Computed values

(101)-oriented alpha-cristobalite SiO$_2$ with a silanol number of 4.9 OH/nm2 (all single silanols), reaction O-InEt2* + NH3 → O-InEt(NH2)* + C2H6 (co-reactant's ligand exchange; following O-H* + InEt3 → O-InEt2* + C2H6; the grafted In is bonded to one O and one OH of the surface), in-plane supercell area of 1.63 nm² / r²SCAN+rVV10 (remark: not checked against measurements) / E(separated products) − E(separated reactants): -0.64 eV / reaction energy ΔE at the best site sampled, with reactants and products at infinite separation: -0.73 eV / energy of reaction with all products still adsorbed, relative to the isolated reactants: -0.91 eV / gaseous product desorption energy: 0.26 eV
gas-phase protolytic ligand exchange between AlF$_3$ and CH$_3$C(O)OH forming Al(CH$_3$C(O)O)F$_2$ and HF / r²SCAN-D4//ωB97X-D3(BJ) (remark: the same calculation in ωB97M-V missed its lab check on activation energies; the saddle lies below the separated products) / activation enthalpy at 298 K relative to the separated reactants on the singlet surface: -63.7 kJ/mol
the reaction Si2Cl6* → SiCl2SiCl3* + Cl* on Ni/Si-terminated NiSi(111) precovered with 1.3 iPr-amd per nm², 1.54 nm² cell, iPr-amd: N,N'-diisopropylacetamidinate / RPBE//rev-vdW-DF2 (remark: the reactant is unbound in this method, so this means little) / forward barrier E$_a$,fwd, referenced to the adsorbed reactant: 0.78 eV
NbAl3 in I4/mmm, Si on Nb's site / DFT-r2SCAN (remark: not checked against measurements) / defect formation energy of dissolved Si, chemical potentials fixed by bulk Si and bulk Nb: 4.51 eV